Calculated properties

Within r²SCAN, Zn₂Hg₂CdTe₅ (R3m, No. 160) is found to have a ΔEf of -0.39 eV/atom.
Within PET-OMat-S (machine-learned potential), AlInGa₃N₅ (R3m, No. 160) is found to have a ΔEf of -0.17 eV/atom.
FeSe4 (C2/m) was studied in optB86b-vdW (remark: doubtful: it includes the strain energy of another functional's geometry), where its ΔEf equals -0.15 eV/atom.
Within OFR2, PdNi₅Si₃ (Amm2, No. 38) (remark: doubtful: it includes the strain energy of another functional's geometry) is found to have a ΔEf of -0.51 eV/atom.
TiAl₂BaO₆ (I4̄2m, No. 121) was studied in MACE-MPA-0 (machine-learned potential), where its ΔEf equals -2.81 eV/atom.
Ca₃PBrCl₂ (P4/mmm, No. 123) was studied in PBEsol, where its ΔEf equals -2.01 eV/atom.
Within PET-OMat-S (machine-learned potential), Ba₂GeTe₄ (P2₁/m, No. 11) is found to have a ΔEf of -1.04 eV/atom.
Within r²SCAN, Zn₂CdMgSe₂S₂ (Cm, No. 8) is found to have a ΔEf of -1.02 eV/atom.
Within WC, CuAgCdSiSe2Te2 (Aem2) (remark: doubtful: it includes the strain energy of another functional's geometry) is found to have a ΔEf of -0.20 eV/atom.
Within PBEsol, GaCo₃La₂ (R3̄m, No. 166) is found to have a ΔEf of -0.20 eV/atom.
ordered Bi₂S₀.₅Te₂.₅ (Cm, No. 8) was studied in rev-vdW-DF2, where its ΔEf equals -0.25 eV/atom.
In₆N₃As₂Sb (Cm, No. 8) was studied in optB88-vdW (remark: doubtful: it includes the strain energy of another functional's geometry), where its ΔEf equals 0.00 eV/atom.
Within PBEsol, Ga₂Ni₁₂MoTa (I4/mmm, No. 139) is found to have a ΔEf of -0.31 eV/atom.
Within SOGGA, TiV3S2Se4Te2 (P3m1) (remark: doubtful: it includes the strain energy of another functional's geometry) is found to have a ΔEf of -0.70 eV/atom.
SnMnLi₂S₄ (Pc, No. 7) was studied in PBEsol, where its ΔEf equals -0.82 eV/atom.
ScLa₅Sb₆ (C2/m, No. 12) was studied in optB88-vdW (remark: doubtful: it includes the strain energy of another functional's geometry), where its ΔEf equals -1.21 eV/atom.